Computed values

At the r²SCAN-D4//ωB97X-D3(BJ) level, the gas-phase insertion TaBr5 + SiF2 → Ta(SiBrF2)Br4 (remark: the same calculation in ωB97M-V missed its lab check on transition metals' reaction enthalpies) shows a ΔrH(298 K) of -122.7 kJ/mol.
According to r2SCAN, regular Zn-O bond near the a-HfO2/a-InGaZn4O7 interface (0.2 Å into the amorphous HfO2 from interface 1, total charge 0, reaction: Zn-O + H2 → Zn-H + H-O) (remark: one path at one site in one model; an end point may not be fully relaxed; the reactants have a lower arrangement; not checked against measurements) has a relative energy of the initial state (zero: separated neutral site and H2 gas molecule) of 1.94 eV.
At the HSE06 on r²SCAN geometries level, an O atom (bonded to 2 In and 1 Ga; 2.82 Å from the defect) at an O vacancy (charge +2; the missing O was bonded to 2 In and 2 Ga; nearest metals Ga at 2.2 Å, In at 2.6 Å, In at 2.7 Å, Ga at 2.7 Å and Ga at 3.4 Å) in amorphous In-Ga-O with In:Ga = 2:1 (remark: such values missed their lab check; a learned potential made the glass; the sign means little, as η is near 1) shows a ¹⁷O quadrupolar coupling constant C_Q of 3.67 MHz.
According to ωB97M-V//ωB97X-D3(BJ), the gas-phase dissociation TiCl3(OPh)⁻ → TiCl2(OPh)⁻ + Cl (remark: not checked against measurements) has a 0 K dissociation energy of 4.70 eV.
According to B3LYP-D4/C-PCM, the second transition state in the aqueous cleavage of the Si-H bond of Si(SiH3)(CH3)(OH)-H (a cluster model of silicon with carbon) by OH⁻ (3 further explicit waters, etchant at 1 mol/L, associative path; at this point: Si-H breaks and 2 H transfers) has a length of the Si–H bond to the leaving group of 2.302 Å and an unsigned wavenumber of the imaginary mode of 273 cm⁻¹.
According to ωB97X-D3(BJ), gaseous NbMe (name: methylniobium) has a zero-point vibrational energy of 0.902 eV, a harmonic wavenumber of the lowest-frequency vibration of 393 cm⁻¹ and a maximum harmonic wavenumber ν̃_max of 3100 cm⁻¹.
At the rev-vdW-DF2 level, the decomposition of surface-bound CH to surface-bound carbon and hydrogen atoms on aluminum/scandium-terminated Al3Sc(111) (remark: this method missed its lab check) shows a reaction barrier measured from the adsorbed reactant of 1.44 eV.
At the rev-vdW-DF2 level, the band of the rock of CH3 bonded to C (mixed with the C-C stretch of CH3 bonded to C; N-C stretch of CH3 bonded to N; the 3rd highest in wavenumber of 4 such; 2 modes per cell) at the reacting site after the step Hf(NEtMe)4 → Hf(NEtMe)3* + NEtMe* on bare buckled-dimer Si(100)-p(2×2) surface (lateral cell size 1.2 nm²) (remark: not checked against measurements; the product may have lower forms) shows an infrared intensity per cell for polarization perpendicular to the surface of 16 km/mol.